Calculated properties

At the DFT-HSE06 level, HfPS (space group Immm) (temperature: 300) shows a share of the heat-carrying phonons' scattering that is by four-phonon collisions at 300 K by the Boltzmann equation in HSE06 of 3.9 % and a free path beyond which half of the heat is carried at 300 K by the Boltzmann equation in HSE06 of 70.3 nm.

At the DFT-HSE06 level, CuMgV2O7 (space group Cc) (temperature: 300) shows a share of the heat-carrying phonons' scattering that is by four-phonon collisions at 300 K by the Boltzmann equation in HSE06 of 36.3 % and a free path beyond which half of the heat is carried at 300 K by the Boltzmann equation in HSE06 of 10.7 nm.

According to DFT-HSE06, MgNi2F6 (space group P42/mnm) (temperature: 300) has a share of the heat-carrying phonons' scattering that is by four-phonon collisions at 300 K by the Boltzmann equation in HSE06 of 6.2 % and a free path beyond which half of the heat is carried at 300 K by the Boltzmann equation in HSE06 of 27.8 nm.

According to DFT-HSE06, ordered Sc3.5In1.5N (space group I4/mmm) (temperature: 300) has a share of the heat-carrying phonons' scattering that is by four-phonon collisions at 300 K by the Boltzmann equation in HSE06 of 5.6 % and a free path beyond which half of the heat is carried at 300 K by the Boltzmann equation in HSE06 of 62.3 nm.